gas-phase dissociation Ir(acac)3 → Ir(acac)2 + acac, acac: acetylacetonato / r2SCAN-D4//ωB97X-D3(BJ) (remark: not checked against measurements) / BDE at 0 K 3.38 eV
WCl<sub>4</sub> → WCl<sub>3</sub> + Cl (gas phase) / B2GP-PLYP-D3(BJ)//ωB97X-D3(BJ) (remark: not checked against measurements) / BDE at 0 K 3.91 eV
AsH<sub>2</sub>(SiH<sub>3</sub>) → AsH(SiH<sub>3</sub>) + H (gas phase) / r2SCAN-D4//ωB97X-D3(BJ) (remark: not checked against measurements) / BDE at 0 K 3.03 eV
CuCl(OH<sub>2</sub>) → Cu(OH<sub>2</sub>) + Cl (gas phase) / B2GP-PLYP-D3(BJ)//ωB97X-D3(BJ) (remark: not checked against measurements) / BDE at 0 K 4.71 eV
gas-phase dissociation CH2(SiMe3)2 → (CH3)3SiCH2Si(CH2)(CH3)2 + H, parent molecule: bis(trimethylsilyl)methane / r2SCAN-D4//ωB97X-D3(BJ) (remark: not checked against measurements) / BDE at 0 K 4.09 eV
gas-phase dissociation Mo(NtBu)2Cl → Mo(NtBu)Cl + NtBu / ωB97M-V//ωB97X-D3(BJ) (remark: not checked against measurements) / BDE at 0 K 4.31 eV
MoO<sub>2</sub>I<sub>2</sub> → MoOI<sub>2</sub> + O (gas phase) / PBE0-D3(BJ)//ωB97X-D3(BJ) (remark: not checked against measurements) / BDE at 0 K 5.80 eV
AsF<sub>2</sub>Br → AsFBr + F (gas phase) / B2GP-PLYP-D3(BJ)//ωB97X-D3(BJ) (remark: not checked against measurements) / BDE at 0 K 4.65 eV
the gas-phase dissociation NbEtF4 → NbF4 + C2H5 / B2GP-PLYP-D3(BJ)//ωB97X-D3(BJ) (remark: not checked against measurements) / BDE at 0 K 2.24 eV
the gas-phase dissociation InBr3(OMe2) → InBr3 + Me2O / ωB97M-V//ωB97X-D3(BJ) (remark: not checked against measurements) / BDE at 0 K 0.97 eV
gas-phase dissociation Me2SO2 → CH3SO2 + CH3, parent molecule: dimethyl sulfone / r2SCAN-D4//ωB97X-D3(BJ) (remark: not checked against measurements) / BDE at 0 K 2.68 eV
the gas-phase dissociation Mo(tBu)F5 → Mo(tBu)F4 + F / PBE0-D3(BJ)//ωB97X-D3(BJ) (remark: not checked against measurements) / BDE at 0 K 3.23 eV
gas-phase dissociation GeH3(OMe) → GeH3 + OCH3 / ωB97M-V//ωB97X-D3(BJ) (remark: not checked against measurements) / BDE at 0 K 3.63 eV
HfCl<sub>3</sub>(OH) → HfCl<sub>2</sub>(OH) + Cl (gas phase) / CCSD(T)//ωB97X-D3(BJ) (remark: not checked against measurements) / BDE at 0 K 5.25 eV
gas-phase dissociation RuMeF2 → RuMeF + F / B2GP-PLYP-D3(BJ)//ωB97X-D3(BJ) (remark: not checked against measurements) / BDE at 0 K 4.68 eV
HfF(NH<sub>3</sub>) → Hf(NH<sub>3</sub>) + F (gas phase) / CCSD(T)//ωB97X-D3(BJ) (remark: not checked against measurements) / BDE at 0 K 7.22 eV